Calculated properties

With r2SCAN+rVV10, we obtain for isopropanol adsorbed on bare Ru(0001) (1.01 nm² cell) a shortest O–Ru distance between the molecule and the surface (O in the molecule, Ru in the surface) of 2.24 Å and a net molecular charge in the adsorbed state (Bader partitioning) of 0.02 e. Calculations on an ordinary bond between two Si atoms near the boundary between SiO$_2$ and Si$_{0.5}$Ge$_{0.5}$(001) epitaxially strained to Si (1.6 Å into the Si0.5Ge0.5 from interface 1, total charge 0, reaction: among the atoms of Si-Si + H2O, a step that breaks Si-Si and O-H and forms Si-O, Si-H and Si-O) with r2SCAN (remark: one path at one site in one model; a more direct path may be much lower; not checked against measurements) yield an E$_{TS}$ relative to neutral site + H$_2$O(g) of 2.15 eV. With rev-vdW-DF2//r2SCAN+rVV10, we obtain for AlMe2Cl adsorbed on fluorinated rutile GeO2(110), with 5.6 terminal F and 5.6 bridging F per nm² (coverage 0.93 per nm², reacted: AlC2H6FCl (with F from the surface, on F), 1 Al-C bond opened and 1 C-C bond formed) (remark: not checked against measurements; electrons probably enter the slab's conduction band, so it's sensitive to the cell and method; depends on the slab's thickness; counts from the monomer, though the vapour can be largely dimers; other products may be lower) an energy of reactive adsorption from the gas phase, negative for exothermic adsorption of -2.42 eV. Calculations on the aqueous cleavage of the Si-N bond of Si(NH2)3-N(CH3)2 (a cluster model of SiCN) by water (helped by H3PO4) (3 further explicit waters, etchant at 1 mol/L, associative path) with B3LYP-D4/C-PCM (remark: this method missed its lab check; probably overstates the barrier, as another protonated group would leave first; ωB97M-V's Si-N barriers are far below those from measured etch rates) yield a G(top) − G(bottom) at 25 °C for the two points that set the ωB97M-V barrier of 85.4 kJ/mol. With r2SCAN with semicore states, we obtain for an O atom (bonded to 2 Ga and 1 Zn at 1.82 to 2.04 Å) in In-Ga-Zn oxide (amorphous, 1:3:2 metal atomic ratio) (defect-free, melt-quenched sample 2) (remark: such values missed their lab check; a learned potential made the glass) a C_Q (e²qQ/h) of ¹⁷O of 5.97 MHz. Calculations on BHCl$_2$_ads on nickel (111) with detailed balance with unit sticking on r2SCAN+rVV10//rev-vdW-DF2 (remark: the same calculation in rev-vdW-DF2 missed its lab check on binding energies) yield a log10 k$_{des}$ (s⁻¹) at 200 °C of -3.1, a log10 k$_{des}$ (s⁻¹) at 300 °C of 0.4 and a log10 k$_{des}$ (s⁻¹) at 400 °C of 2.7. With ωB97M-V//ωB97X-D3(BJ), we obtain for the gas-phase dissociation HfCpCl⁺ → HfCl⁺ + Cp (remark: not checked against measurements; spin-contaminated) a dissociation energy D_0 of 5.05 eV. Calculations on gaseous Sn(dmamp)2 (name: bis(1-dimethylamino-2-methyl-2-propoxo)tin) with ωB97M-V without VV10//ωB97X-D3(BJ) yield a molecular dipole moment of 0.84 D.